Calculations on BaPb2IF5 [P4/nmm] with r2SCAN shifted to the HSE06 gap with spin–orbit coupling yield a zero-frequency electronic refractive index of 2.02, an electronic dielectric constant of 4.07, a real refractive index (589 nm) of 2.10, an optical birefringence (λ → ∞) of 0.066, a 589 nm birefringence of 0.092 and a ν_d of 15.